Compound	Symmetry	System	Theory	Remark	Result
scandium trialuminide	Pm-3m	L1₂ structure, superimposed hydrostatic pressure of 8 GPa, [100] tension, other stresses relaxed, stress and strain relative to the pressurized cell	r2SCAN meta-GGA	past the first instability in r2SCAN	[010] lateral strain at a longitudinal tensile strain of 47.5% -5.5 %
hydroxyl-terminated β-Ga2O3(010), 5.8 terminal OH and 5.8 bridging OH per nm²	-	reaction O-InMe(dmp)* + H2O → O-In(OH)(dmp)* + CH4 (co-reactant's ligand exchange; following O-H* + InMe2(dmp) → O-InMe(dmp)* + CH4; the grafted In is bonded to two OH of the surface; dmp = 3-dimethylaminopropyl), in-plane supercell area 1.37 nm²	ωB97M-V//r2SCAN+rVV10	r2SCAN+rVV10 missed its lab check on barriers; a higher saddle may lie on the way; the barrier may be largely the molecule's release from another site	transition-state energy relative to the adsorbed state 1.56 eV; energy of the transition state above the separated reactants 0.73 eV; reverse barrier height with respect to the products in their adsorbed state 1.59 eV
product complex of the gas-phase protolysis Rh(C2H4)2(acac) + HBr → Rh(C2H4)2Br + Hacac	-	singlet; Hacac: acetylacetone (enol), acac: acetylacetonate	PBE0-D3(BJ)//ωB97X-D3(BJ)	not checked against measurements	enthalpy at 298 K with respect to the infinitely separated reactants -63.8 kJ/mol
Hhfac adsorbed on Al/Cu-terminated θ-CuAl2(101)	-	Hhfac: hexafluoroacetylacetone (enol)	rev-vdW-DF2	this method missed its lab check on binding energies	harmonic-oscillator adsorption free energy at 10 Pa, 200 °C -0.44 eV; harmonic-oscillator adsorption free energy at 10 Pa, 300 °C -0.15 eV; harmonic-oscillator adsorption free energy at 10 Pa, 400 °C 0.14 eV
HfB2	P6/mmm	Pt migration by the interstitial mechanism	r2SCAN meta-GGA	-	local magnetic moment on Pt in the most stable configuration 0 μB; relaxation volume in the lowest-energy state 30.5 Å³; d_min(Pt-B) in the lowest-energy configuration 2.05 angstrom; d_min(Pt-Hf) in the lowest-energy configuration 2.64 angstrom
single Hf atom on free-standing graphene with a six-atom vacancy (one ring removed) whose 6 edge atoms are each terminated by one F	-	-	r2SCAN+rVV10	this method missed its lab check	saddle-point energy for passing through, measured from the free-atom limit -1.81 eV; transition-state energy for passing through the sheet, relative to bulk Hf 4.88 eV; energy at the through-sheet saddle point with respect to an adatom on the defect-free sheet -0.17 eV
nitrided SiO2 on Si(001)	-	Si atom (bonded to 2 N at 1.73 to 1.75 Å and 2 Si at 2.34 to 2.36 Å; bonded to the added N; 1.2 Å into the Si from the interface) at a regular Si-Si bond with added NH (charge 0; 0.8 Å into the Si from the interface) in a stack	r2SCAN ΔSCF on HSE06 geometries	atoms' shifts narrowly missed their lab check; one small model of the interface; the frozen core made Si's shifts 12% too large in test molecules	change in the same atom's Si 2p binding energy on introducing the defect 0.31 eV
homogeneous gas-phase silylation step TaBr5 + Si2Cl6 → Ta(SiCl3)Br4 + SiBrCl3	-	-	transition-state theory with Eckart tunneling on ωB97M-V//ωB97X-D3(BJ)	not checked against measurements	log10 k_HPL at 100 °C (k in cm³/molecule/s) -41.3; log10 k_HPL at 200 °C (k in cm³/molecule/s) -36.0; log10 k_HPL at 300 °C (k in cm³/molecule/s) -32.5; log10 k_HPL at 400 °C (k in cm³/molecule/s) -30.0
H-Si(100) surface (2×1, 1 H on each dimer atom)	-	etch step Br2(g) → Br (held as an anion, near the surface but with no covalent bond to it) + Br (on a further Si and its neighbour Si), with the surface's Si-Si parted (the first reaction of Br2 near the Si-Si dimer bond of (*Si)2(*SiH)SiBr), A_cell = 1.18 nm²	r2SCAN+rVV10	not checked against measurements	energy change on adsorption of the intact reactant (negative if bound) -0.36 eV; energy change on forming the product from the separated reactants -0.06 eV
W	Im-3m	solute Si on the (110) surface, unreconstructed, with the step along [1-11], on the vicinal (5 4 -1) surface with terraces 11.6 Å wide, one Si per 8.2 Å of step, with Si attached to the step as an adatom	DFT (PBEsol)	converged only to about 0.04 eV	ΔΦ relative to the clean surface 0.09 eV
amorphous indium zinc oxide with an atomic In:Zn ratio of 5:1	-	O atom (bonded to 3 In; to 4 In without the defect; 2.61 Å from the defect) at an O vacancy holding one H (charge +1; as H on metal; the missing O was bonded to 3 In; nearest metals In at 1.9 Å, In at 2.0 Å, In at 2.1 Å, In at 3.6 Å and In at 3.7 Å)	r2SCAN meta-GGA	such values missed their lab check; a learned potential made the glass	¹⁷O QCC (C_Q) 4.11 MHz; electric-field-gradient (EFG) asymmetry η 0.46
CH2C(C)O on η2-CuAl(001) with mixed Al/Cu termination (cell axes ordered b < c < a)	-	-	rev-vdW-DF2	-	shortest interfacial C–Al bond, adsorbate C to surface Al 1.93 angstrom; shortest interfacial C–Cu bond, adsorbate C to surface Cu 1.96 angstrom; shortest interfacial O–Al bond, adsorbate O to surface Al 1.81 angstrom; max. C-C bond length (adsorbate) 1.44 angstrom; intramolecular C–H bond length of the adsorbed species 1.09 angstrom; intramolecular C–O bond length of the adsorbed species 1.34 angstrom
H loss from SiH2I2* to give SiHI2* and H* on the Si-terminated (10-12) facet of NbSi2 already carrying 6.5 Br adatoms per nm²	-	slab cell with a surface area of 1.53 nm²	optB88-vdW//rev-vdW-DF2	not checked against measurements; the surface itself rearranges; the layer rearranges into a higher form than its reference, and a lower one may exist	ΔEr (each adsorbed species calculated separately) 0.32 eV
TiSi2	Fddd	I migration by the interstitial mechanism, at rest I takes a site of Si and pushes that atom out, with a the shortest axis and c the longest, at the highest saddle for diffusion within the (010) plane, I next to 4 Ti and 6 Si, host Si displaced off the lattice sites	r2SCAN meta-GGA	rough, from a coarse k-mesh	relaxation volume 34.8 Å³
amorphous indium gallium oxide with an atomic In:Ga ratio of 1:2	-	O atom (neighbours Ga at 1.85 Å (which has 4 O), Ga at 1.90 Å (5 O), In at 2.11 Å (5 O); 2.6 Å from the defect) at an O vacancy (charge +2; the missing O was bonded to 3 Ga; nearest metals Ga at 1.8 Å, Ga at 2.1 Å, Ga at 2.8 Å, In at 3.1 Å and Ga at 3.5 Å), broadening = 1 eV, energy calibrated to expt. ZnO peak	LAK with a full core hole on r2SCAN geometries	such values missed their lab check; a learned potential made the glass	leading-edge position of the O K-edge XAS at σ_abs = 0.25 Mb 532.63 eV; intensity-weighted mean energy of the O K-edge absorption (528–548 eV) 538.96 eV; O K-edge XAS peak position (1st of 2 peaks) 534.6 eV; O K-edge XAS peak position (peak 2 of 2) 541.2 eV
reaction LaCl3(CO)(g) → LaCl2(CO)(g) + Cl(g)	-	-	ωB97M-V//ωB97X-D3(BJ)	not checked against measurements	bond strength (BDE, 0 K) 4.99 eV